Computed values

rhombohedral Mg₃Pd₄Bi (R-3m) | r2SCAN meta-GGA | principal component of the electric field gradient at the bismuth site 1.76 ×10²¹ V/m² | Bi quadrupolar asymmetry parameter η_Q 0.00 | unsigned quadrupole coupling constant (QCC) of Bi 18.0 MHz | max. NQR freq. (Bi) 2.99 MHz
tetragonal ScNiRu₂B (P4/mmm) | r2SCAN meta-GGA | principal component of the electric field gradient at the boron site 0.19 ×10²¹ V/m² | B quadrupolar asymmetry parameter η_Q 0.00 | unsigned quadrupole coupling constant (QCC) of B 0.191 MHz | max. NQR freq. (B) 0.096 MHz
tetragonal Mg₄Pd₁₅Sb (P4/mmm) | r2SCAN meta-GGA | principal component of the electric field gradient at the antimony site 1.38 ×10²¹ V/m² | Sb quadrupolar asymmetry parameter η_Q 0.00 | unsigned quadrupole coupling constant (QCC) of Sb 18.1 MHz | max. NQR freq. (Sb) 5.44 MHz
Cs2MgCrS4 (Fddd) | r²SCAN+rVV10 | principal component of the electric field gradient at the sulfur site 4.54 ×10²¹ V/m² | S quadrupolar asymmetry parameter η_Q 0.38 | unsigned quadrupole coupling constant (QCC) of S 7.61 MHz | max. NQR freq. (S) 3.90 MHz
trigonal RbTlUBr₆ (P-31c) | r²SCAN+U | principal component of the electric field gradient at the bromine site 8.83 ×10²¹ V/m² | Br quadrupolar asymmetry parameter η_Q 0.76 | unsigned quadrupole coupling constant (QCC) of Br 65.9 MHz | max. NQR freq. (Br) 36.0 MHz
orthorhombic Ga₂AlN₃ (Imm2) | r2SCAN meta-GGA | principal component of the electric field gradient at the gallium site -0.35 ×10²¹ V/m² | Ga quadrupolar asymmetry parameter η_Q 0.63 | unsigned quadrupole coupling constant (QCC) of Ga 1.46 MHz | max. NQR freq. (Ga) 0.779 MHz | principal component of the electric field gradient at the aluminum site 0.26 ×10²¹ V/m² | Al quadrupolar asymmetry parameter η_Q 0.06
triclinic CuMgP₂O₇ (P-1) | r²SCAN+U | principal component of the electric field gradient at the copper site -17.4 ×10²¹ V/m² | Cu quadrupolar asymmetry parameter η_Q 0.10 | unsigned quadrupole coupling constant (QCC) of Cu 92.3 MHz | max. NQR freq. (Cu) 46.2 MHz | principal component of the electric field gradient at the magnesium site 1.98 ×10²¹ V/m² | Mg quadrupolar asymmetry parameter η_Q 0.27
Mg8AgAu2 (C2/m) | r2SCAN meta-GGA | principal component of the electric field gradient at the silver site 2.62 ×10²¹ V/m² | Ag quadrupolar asymmetry parameter η_Q 0.43
Sr2LaIr9 (R-3m) | r2SCAN meta-GGA | principal component of the electric field gradient at the strontium site 0.38 ×10²¹ V/m² | Sr quadrupolar asymmetry parameter η_Q 0.00 | unsigned quadrupole coupling constant (QCC) of Sr 2.80 MHz | max. NQR freq. (Sr) 0.467 MHz | principal component of the electric field gradient at the lanthanum site 13.1 ×10²¹ V/m² | La quadrupolar asymmetry parameter η_Q 0.00
cubic Mg₄B₆O₁₂S (I-43m) | r2SCAN meta-GGA | principal component of the electric field gradient at the magnesium site -0.178 ×10²¹ V/m² | Mg quadrupolar asymmetry parameter η_Q 0.00 | unsigned quadrupole coupling constant (QCC) of Mg 0.856 MHz | max. NQR freq. (Mg) 0.257 MHz | principal component of the electric field gradient at the boron site -0.136 ×10²¹ V/m² | B quadrupolar asymmetry parameter η_Q 0.00
tetragonal Y₂RhSi₂ (P4/mbm) | r2SCAN meta-GGA | principal component of the electric field gradient at the yttrium site 2.12 ×10²¹ V/m² | Y quadrupolar asymmetry parameter η_Q 0.13 | principal component of the electric field gradient at the rhodium site -1.87 ×10²¹ V/m² | Rh quadrupolar asymmetry parameter η_Q 0.00 | principal component of the electric field gradient at the silicon site -2.91 ×10²¹ V/m² | Si quadrupolar asymmetry parameter η_Q 0.77
trigonal AgCoMnCl₆ (P-31c) | r²SCAN+U | principal component of the electric field gradient at the silver site -1.80 ×10²¹ V/m² | Ag quadrupolar asymmetry parameter η_Q 0.00 | principal component of the electric field gradient at the cobalt site 8.37 ×10²¹ V/m² | Co quadrupolar asymmetry parameter η_Q 0.00 | unsigned quadrupole coupling constant (QCC) of Co 85.0 MHz | max. NQR freq. (Co) 18.2 MHz
orthorhombic IrPdSi (Pnma) | r2SCAN meta-GGA | principal component of the electric field gradient at the palladium site 2.07 ×10²¹ V/m² | Pd quadrupolar asymmetry parameter η_Q 0.67 | unsigned quadrupole coupling constant (QCC) of Pd 33.1 MHz | max. NQR freq. (Pd) 9.23 MHz | principal component of the electric field gradient at the silicon site -2.84 ×10²¹ V/m² | Si quadrupolar asymmetry parameter η_Q 0.40
KTlAgCl6 (C2) | r²SCAN+rVV10 | principal component of the electric field gradient at the silver site -9.00 ×10²¹ V/m² | Ag quadrupolar asymmetry parameter η_Q 0.05
monoclinic HgGaAlTe₂Se₂ (C2) | r²SCAN+rVV10 | principal component of the electric field gradient at the gallium site 1.32 ×10²¹ V/m² | Ga quadrupolar asymmetry parameter η_Q 0.62 | unsigned quadrupole coupling constant (QCC) of Ga 5.45 MHz | max. NQR freq. (Ga) 2.89 MHz | principal component of the electric field gradient at the aluminum site -0.75 ×10²¹ V/m² | Al quadrupolar asymmetry parameter η_Q 0.96
monoclinic TaMoC (C2/m) | r2SCAN meta-GGA | principal component of the electric field gradient at the tantalum site -10.4 ×10²¹ V/m² | Ta quadrupolar asymmetry parameter η_Q 0.32 | unsigned quadrupole coupling constant (QCC) of Ta 797 MHz | max. NQR freq. (Ta) 169 MHz | principal component of the electric field gradient at the molybdenum site -3.43 ×10²¹ V/m² | Mo quadrupolar asymmetry parameter η_Q 0.50